{"formula": "MgAu4Zn2In", "sg": "R-3m", "xc": "DFT (r2SCAN)", "nearest neighbours (Au–Zn) [Å]": 2.74, "nearest neighbours (Mg–Au) [Å]": 2.75, "nearest neighbours (Au–In) [Å]": 2.84}
{"formula": "Y3Sc3ReTe2", "sg": "P-62m", "xc": "DFT (r2SCAN)", "volume [Å³ per atom]": 24.9}
{"formula": "Y4Pd12Si", "sg": "Im-3m", "xc": "DFT (r2SCAN)", "mean Bader basin volume (Y) [Å³]": 13.7, "mean Bader basin volume (Pd) [Å³]": 19.0, "mean Bader basin volume (Si) [Å³]": 9.2}
{"formula": "MgCu4Ge", "sg": "F-43m, #216", "xc": "DFT (r2SCAN)", "colour CIELAB (L*)": 85, "colour CIELAB (a*)": 4, "colour CIELAB (b*)": 3, "colour CIELAB (C*)": 5}
{"formula": "FeAlSb6", "sg": "C2/m, #12", "xc": "r²SCAN+rVV10", "mean Bader charge (Fe) [e]": 0.03, "mean Bader charge (Al) [e]": 1.67, "mean Bader charge (Sb) [e]": -0.28}
{"formula": "Na4CP2O7·2H2O", "sg": "P-4, #81", "xc": "r²SCAN+rVV10", "electron mass (in the ab plane) [m_e]": 42}
{"formula": "Sc3TiPt4", "sg": "I4/mmm", "xc": "DFT (r2SCAN)", "electrons per atom (filled shells, Sc 3d)": 1.8, "band centre from the Fermi level (filled shells, Sc 3d) [eV]": -3.17, "electrons per atom (filled shells, Ti 3d)": 2.8, "band centre from the Fermi level (filled shells, Ti 3d) [eV]": -2.56, "electrons per atom (filled shells, Pt 5d)": 9.0, "band centre from the Fermi level (filled shells, Pt 5d) [eV]": -3.93}
{"formula": "CsTc3Se4Br2", "sg": "P2_1/c, #14", "xc": "r²SCAN+rVV10", "energy above hull [meV/atom]": 0.0, "cohesive energy [eV/atom]": 4.39, "density [g/cm³]": 5.49}
{"formula": "Hf2Pt9Sn", "sg": "P4/mmm, #123", "xc": "DFT (r2SCAN)", "resistivity times mean free path along worst axis [×10⁻¹⁶ Ω m²]": 80.0}
{"formula": "Pd2Cu9Au", "sg": "P4/mmm, #123", "xc": "DFT (r2SCAN)", "volume [Å³ per atom]": 12.6}
{"formula": "Th2C2Se", "sg": "C2/c, #15", "xc": "hybrid DFT (HSE06)", "computed band gap [eV]": 0.00}
{"formula": "Au8In2Al", "sg": "C2/m, #12", "xc": "DFT (r2SCAN)", "interband ε2 (3 eV)": 6.8, "interband ε2 (5 eV)": 4.6}
{"formula": "K2AgAuO4", "sg": "Amm2, #38", "xc": "hybrid DFT (HSE06)", "computed least direct gap [eV]": 2.75, "computed band gap with spin-orbit coupling [eV]": 2.25, "computed least direct gap with spin-orbit coupling [eV]": 2.61}
{"formula": "C22H34MnN6O12", "sg": "P-1", "xc": "r²SCAN+rVV10", "bulk over shear modulus": 2.48, "longitudinal sound speed [km/s]": 4.62, "transverse sound speed [km/s]": 2.37, "mean sound speed [km/s]": 2.65, "Debye temperature [K]": 385, "minimum lattice thermal conductivity [W/(m K)]": 1.2}
{"formula": "Ba4LaPu3O12", "sg": "C2/m", "xc": "r²SCAN+U", "volume [Å³ per atom]": 17.3}
{"formula": "SrCaAu2In4", "sg": "Amm2, #38", "xc": "DFT (r2SCAN)", "elastic constant (C44) [GPa]": 24.5, "elastic constant (C55) [GPa]": 34.2, "elastic constant (C66) [GPa]": 51.2}